Task: estimate the RPBE on r2SCAN geometries result for Hf vacancy in amorphous Hf41Si11N48 (arithmetic mean over sites) (remark: not checked against measurements; a learned potential made the glass; sites were chosen for an easy hop of the host's atom).
Answer: Hf–vacancy exchange barrier for a neighbouring Hf atom 1.65 eV